formula, space group, functional, lutetium 5d occupation number per atom, centre of gravity of the occupied Lu 5d states with respect to the top of the valence band [eV], lutetium 4f occupation number per atom, centre of gravity of the occupied Lu 4f states with respect to the top of the valence band [eV], copper 3d occupation number per atom, centre of gravity of the occupied Cu 3d states with respect to the top of the valence band [eV]
Lu2Cu(SO4)2(TeO3)2, P-1, r2SCAN+U, 1.2, -3.76, 14, -2.01, 9.2, -3.02